Ir3 O8 Ru1 (space group R-3, #148), -2.4% biaxial strain in the (0001) plane | GGA-PBE | strain normal to the (0001) plane 1.749 %
rhombohedral germanium telluride, +0.8% biaxial strain in the (0001) plane | GGA-PBEsol | strain normal to the (0001) plane -0.720 %
C5 Hf2 Si3 (space group R3m, #160), +2% biaxial strain in the (0001) plane | GGA-PBE | strain normal to the (0001) plane -1.109 %
Mg1 Ni2 O3 (space group P-3m1, #164), -3% biaxial strain in the (0001) plane | GGA-PBEsol | strain normal to the (0001) plane 2.917 %